Computed values

a-In–Ga–Zn–O with cation ratio In:Ga:Zn = 5:1:3, In atom (bonded to 5 O at 2.05 to 2.27 Å), defect-free, quenched sample 1
functional: LAK on r²SCAN geometries
remark: such values missed their lab check, which had only other elements; a learned potential made the glass
¹¹⁵In NQCC (C_Q): -329 MHz

a-InGaZnO4 at a low density of 5.24 g/cm³, In atom (bonded to 5 O; 3.96 Å from the defect) at an O vacancy holding one H (charge -1; as H on metal; the missing O was bonded to 1 In, 1 Ga and 1 Zn; nearest metals In at 1.5 Å, Ga at 1.7 Å, Zn at 1.9 Å, Zn at 3.4 Å and Zn at 3.4 Å)
functional: r2SCAN meta-GGA
remark: such values missed their lab check, which had only other elements; a learned potential made the glass; metals trap two of the electrons, and in HSE06 such forms are almost never as stable as charge +1
¹¹⁵In NQCC (C_Q): -162 MHz
asymmetry parameter of the nuclear quadrupole interaction: 0.82

a-In–Ga–Zn–O with cation ratio In:Ga:Zn = 1:2:1, In atom (bonded to 6 O; 3.59 Å from the defect) at interstitial H (charge -1; as a hydroxyl; nearest metals Ga at 2.5 Å, Ga at 2.6 Å, Ga at 2.6 Å, In at 2.7 Å and Ga at 3.4 Å)
functional: HSE06 on r²SCAN geometries
remark: such values missed their lab check, which had only other elements; a learned potential made the glass; metals trap two of the electrons, and in HSE06 such forms are almost never as stable as charge +1; includes a lasting rearrangement of the glass
¹¹⁵In NQCC (C_Q): 190 MHz

amorphous indium zinc oxide with an atomic In:Zn ratio of 5:1, In atom (bonded to 5 O; 3.69 Å from the defect) at an O vacancy (charge +2; the missing O was bonded to 1 In and 2 Zn; nearest metals In at 2.4 Å, Zn at 2.4 Å, Zn at 2.7 Å, In at 3.6 Å and In at 3.7 Å)
functional: HSE06 on r²SCAN geometries
remark: such values missed their lab check, which had only other elements; a learned potential made the glass
¹¹⁵In NQCC (C_Q): 189 MHz

amorphous In-Zn oxide (In:Zn = 2:1), In atom (bonded to 5 O at 2.08 to 2.21 Å), defect-free, quenched sample 2
functional: HSE06 on r²SCAN geometries
remark: such values missed their lab check, which had only other elements; a learned potential made the glass
¹¹⁵In NQCC (C_Q): 226 MHz

amorphous indium gallium oxide with an atomic In:Ga ratio of 1:1, In atom (bonded to 5 O; 2.65 Å from the defect) at interstitial H (charge +1; as a hydroxyl; nearest metals In at 2.7 Å, Ga at 2.7 Å, In at 2.7 Å, Ga at 2.8 Å and In at 2.9 Å)
functional: HSE06 on r²SCAN geometries
remark: such values missed their lab check, which had only other elements; a learned potential made the glass; includes a lasting rearrangement of the glass; the sign means little, as η is near 1
¹¹⁵In NQCC (C_Q): 186 MHz

amorphous In-Ga-Zn oxide (In:Ga:Zn = 4:1:1), In atom (bonded to 6 O; 3.77 Å from the defect) at an O vacancy (charge 0; the missing O was bonded to 3 In and 1 Ga; nearest metals Ga at 1.5 Å, In at 1.8 Å, In at 2.3 Å, In at 2.8 Å and In at 3.8 Å)
functional: LAK on r²SCAN geometries
remark: such values missed their lab check, which had only other elements; a learned potential made the glass
¹¹⁵In NQCC (C_Q): 268 MHz

a-In–Ga–Zn–O with cation ratio In:Ga:Zn = 3:1:2, In atom (bonded to 5 O at 1.99 to 2.24 Å), defect-free, quenched sample 1
functional: r2SCAN meta-GGA
remark: such values missed their lab check, which had only other elements; a learned potential made the glass
¹¹⁵In NQCC (C_Q): -270 MHz
asymmetry parameter of the nuclear quadrupole interaction: 0.62

amorphous indium zinc oxide with an atomic In:Zn ratio of 1:2, In atom (bonded to 5 O at 2.06 to 2.30 Å), defect-free, quenched sample 2
functional: r²SCAN with semicore states
remark: such values missed their lab check, which had only other elements; a learned potential made the glass
¹¹⁵In NQCC (C_Q): -165 MHz

amorphous indium gallium oxide with an atomic In:Ga ratio of 3:1, In atom (bonded to 5 O; to 6 O without the defect; 3.92 Å from the defect) at interstitial H (charge -1; as a hydroxyl; nearest metals In at 2.6 Å, In at 2.6 Å, In at 2.7 Å, Ga at 2.8 Å and Ga at 2.9 Å)
functional: HSE06 on r²SCAN geometries
remark: such values missed their lab check, which had only other elements; a learned potential made the glass; it may ionize in a larger cell; metals trap two of the electrons, and in HSE06 such forms are almost never as stable as charge +1; the sign means little, as η is near 1
¹¹⁵In NQCC (C_Q): -270 MHz

amorphous In-Ga-Zn oxide (In:Ga:Zn = 10:1:1), In atom (bonded to 5 O; 3.38 Å from the defect) at interstitial H (charge -1; as H on metal; nearest metals In at 1.8 Å, In at 2.7 Å, In at 2.7 Å, In at 3.1 Å and In at 3.1 Å)
functional: HSE06 on r²SCAN geometries
remark: such values missed their lab check, which had only other elements; a learned potential made the glass; usually not the lowest form at this charge
¹¹⁵In NQCC (C_Q): 124 MHz

a-In–Ga–Zn–O with cation ratio In:Ga:Zn = 4:2:3, In atom (bonded to 4 O; to 5 O without the defect; 2.28 Å from the defect) at an O vacancy holding one H (charge -1; as H on metal; the missing O was bonded to 2 In and 2 Ga; nearest metals In at 1.5 Å, Zn at 1.7 Å, In at 2.3 Å, Ga at 2.8 Å and Ga at 3.7 Å)
functional: HSE06 on r²SCAN geometries
remark: such values missed their lab check, which had only other elements; a learned potential made the glass; metals trap two of the electrons, and in HSE06 such forms are almost never as stable as charge +1
¹¹⁵In NQCC (C_Q): -222 MHz